Calculated properties

[PBEsol] BSi2As (I-42d): lowest zone-center optical phonon frequency (negative if imaginary) = 143.1 cm^-1
[G0W0+BSE] TiAs2O6H2 (P-3): binding energy Eb of the lowest-energy direct exciton = 1.174 eV, lowest optically allowed excitonic transition energy = 4.145 eV, index of refraction at 589 nm (excitons included) = 2.127
[BEEF-vdW] Sn4C3Ge (I-42m): average volume per atom = 19.6 A^3/atom
[HSE06] CsCoS2 (Immm), -1.2% uniaxial strain along [001]: maximum local spin moment = 2.750 μ_B, strain energy = 0.250 meV per atom, uniaxial stress (tension positive) = -0.225 GPa
[SG4] Nb2Ni (C2/m): average volume per atom = 15.1 A^3/atom
[PET-OMat-S (machine-learned potential)] NbV2C2 (C2/c): polycrystalline shear modulus in the Voigt-Reuss-Hill approximation = 106.0 GPa, Hill Young's modulus EH = 274.1 GPa, Poisson's ratio νH in the Hill approximation = 0.294, aggregate compressional wave velocity VP = 7.534 km/s, isotropic aggregate VS = 4.072 km/s, elastic-constant Debye temperature TD = 601.7 K
[MS1] Ba4SbTe2Br (I4/mmm): orientationally averaged effective hole mass (harmonic average) = 0.450 mₑ
[vdW-DF3-opt1] AuAgY2Ca2Se2Te4 (Amm2): orientationally averaged effective hole mass (harmonic average) = 0.314 mₑ